1. Si(111):F with one F per top Si, etch step (*Si)3Si• + NF3(g) → (*Si)3SiF + NF2(g) (the dangling bond taking F from NF3), periodic surface cell, 1.15 nm² in area: HSE06-D3(BJ)//r2SCAN+rVV10 with a CCSD(T) cluster correction (remark: not checked against measurements) E_ads before reaction (negative = bound) -0.12 eV, ΔEr from isolated reactants to desorbed products -3.24 eV, ΔE from separated reactants to adsorbed products, prior to desorption -3.33 eV, E_des(product) 0.09 eV